Calculated properties

hydroxylated m-ZrO₂(001) at a bridging OH coverage of 7.5 nm⁻², surface Zr atom (bonded to 6 O; 1.2 Å below the surface's top heavy atom; one of 4 alike)
functional: r2SCAN ΔSCF on r2SCAN+rVV10 geometries
remark: its lab check passed, but had no case like this; less sure for a transition metal in a compound
Zr 3d5/2 relative binding energy (substrate line set to zero): -0.04 eV
initial-state Zr 3d5/2 chemical shift referenced to the substrate signal: -0.30 eV
Zr 3d5/2 core-level shift from the substrate line (final-state part only): 0.26 eV